Crystal & Case & Method & Remark & Isotropic Pt-195 hyperfine coupling constant of the atom with the largest spin density, charge state -2 [MHz] \\
\hline
Pt on Si's site with added H near the interface of SiO2 on Si(001) (model 3) & 3.4 Å into the Si from interface 1 & DFT-HSE06 & one site in one model; this method missed its lab check & -17.8 \\